Simulation summary

1. LuPt5As (P4/mmm, no. 123): DFT (PBEsol) (remark: without LO-TO splitting) highest-frequency Γ mode without LO–TO splitting 240 cm^-1
2. Mg2Ga2Te2Se3 (P-3m1, no. 164): optPBE-vdW (remark: without LO-TO splitting) highest-frequency Γ mode without LO–TO splitting 287 cm^-1
3. CaHfN2O8 (P-3, no. 147): MACE-MPA-0 (machine-learned potential) (remark: without LO-TO splitting) highest-frequency Γ mode without LO–TO splitting 975 cm^-1
4. In2BN3 (P3m1, no. 156): PET-OMat-S (machine-learned potential) (remark: without LO-TO splitting) highest-frequency Γ mode without LO–TO splitting 1201 cm^-1
5. Ge3Sn2S3Te2 (Cm): PET-OMAD-S (machine-learned potential) (remark: without LO-TO splitting) highest-frequency Γ mode without LO–TO splitting 239 cm^-1
6. V3Ir3Ge2Si (P-62m): PET-OMat-S (machine-learned potential) (remark: without LO-TO splitting) highest-frequency Γ mode without LO–TO splitting 444 cm^-1
7. MnPt4Pd3 (I4/mmm, no. 139): MACE-MPA-0 (machine-learned potential) (remark: without LO-TO splitting) highest-frequency Γ mode without LO–TO splitting 199 cm^-1
8. Sr2SI2 (P-3m1, no. 164): PET-OMat-S+D3(BJ) (machine-learned potential) (remark: without LO-TO splitting) highest-frequency Γ mode without LO–TO splitting 214 cm^-1
9. C4Cl3CoO4Ge (R3), at 1.5 GPa: HSE06+D3(BJ) (remark: without LO-TO splitting) highest-frequency Γ mode without LO–TO splitting 2241 cm^-1
10. Sc5RhZn4 (P4/mmm): SevenNet-l3i5 (machine-learned potential) (remark: without LO-TO splitting) highest-frequency Γ mode without LO–TO splitting 248 cm^-1
11. InAg6Al (P4/mmm, no. 123): SevenNet-l3i5 (machine-learned potential) (remark: without LO-TO splitting) highest-frequency Γ mode without LO–TO splitting 158 cm^-1
12. HfZrNbSb (I4/mmm, no. 139): SevenNet-l3i5 (machine-learned potential) (remark: without LO-TO splitting) highest-frequency Γ mode without LO–TO splitting 153 cm^-1
13. RbKNaSb (P63mc, no. 186): DFT (r2SCAN) (remark: without LO-TO splitting) highest-frequency Γ mode without LO–TO splitting 146 cm^-1
14. SrPtCuGa2 (P4/nmm, no. 129): DFT (PBEsol) (remark: without LO-TO splitting) highest-frequency Γ mode without LO–TO splitting 206 cm^-1
15. Al3As2Sb (Immm, no. 71): MACE-MPA-0 (machine-learned potential) (remark: without LO-TO splitting) highest-frequency Γ mode without LO–TO splitting 269 cm^-1
16. Zn2CdHgSe4 (I-42m, no. 121): PET-OMAD-S (machine-learned potential) (remark: without LO-TO splitting) highest-frequency Γ mode without LO–TO splitting 206 cm^-1
17. CB4Cl6O (R3m): optB88-vdW (remark: without LO-TO splitting) highest-frequency Γ mode without LO–TO splitting 2074 cm^-1
18. Sr2Mg2ZnAu3Al4 (Cm, no. 8): SevenNet-l3i5 (machine-learned potential) (remark: without LO-TO splitting) highest-frequency Γ mode without LO–TO splitting 264 cm^-1
19. Ti6IrPt (Pm-3, no. 200): SevenNet-l3i5 (machine-learned potential) (remark: without LO-TO splitting) highest-frequency Γ mode without LO–TO splitting 309 cm^-1
20. InGa4P5 (Cm): GFN1-xTB (tight binding) (remark: without LO-TO splitting) highest-frequency Γ mode without LO–TO splitting 350 cm^-1
21. Sn2CdS3 (I4/mmm, no. 139): r²SCAN+rVV10 (remark: without LO-TO splitting) highest-frequency Γ mode without LO–TO splitting 262 cm^-1
22. MnFe6Co (Pmm2, no. 25): PET-OMat-S (machine-learned potential) (remark: without LO-TO splitting) highest-frequency Γ mode without LO–TO splitting 311 cm^-1
23. Lu2TiNbO7 (Cm, no. 8): MACE-MPA-0 (machine-learned potential) (remark: without LO-TO splitting) highest-frequency Γ mode without LO–TO splitting 648 cm^-1
24. Pb2HgZnS4 (R3m, no. 160): MACE-MPA-0 (machine-learned potential) (remark: without LO-TO splitting) highest-frequency Γ mode without LO–TO splitting 275 cm^-1
25. Mg2Cd5S5Se2 (R3m, no. 160): PET-OMAD-S (machine-learned potential) (remark: without LO-TO splitting) highest-frequency Γ mode without LO–TO splitting 323 cm^-1
26. AlB2-type TaB2 (P6/mmm, no. 191), +2.4% axial strain in the [11-20] direction: DFT (PBEsol) (remark: without LO-TO splitting) highest-frequency Γ mode without LO–TO splitting 801 cm^-1
27. SrRuSe3 (Pnma): DFT (r2SCAN) (remark: without LO-TO splitting) highest-frequency Γ mode without LO–TO splitting 220 cm^-1
28. Na4AuI5 (R-3m): SevenNet-0 (machine-learned potential) (remark: without LO-TO splitting) highest-frequency Γ mode without LO–TO splitting 157 cm^-1
29. NbMn2Fe (P4/mmm, no. 123): rVV10 (remark: without LO-TO splitting) highest-frequency Γ mode without LO–TO splitting 254 cm^-1
30. HgPb3Se2Te2 (Cmmm, no. 65): MACE-MPA-0 (machine-learned potential) (remark: without LO-TO splitting) highest-frequency Γ mode without LO–TO splitting 123 cm^-1
31. Au2InGaS4 (I-42m, no. 121): DFT (PBEsol) (remark: without LO-TO splitting) highest-frequency Γ mode without LO–TO splitting 337 cm^-1
32. Cs2NaNbOH5 (I4mm, no. 107): SevenNet-0 (machine-learned potential) (remark: without LO-TO splitting) highest-frequency Γ mode without LO–TO splitting 1735 cm^-1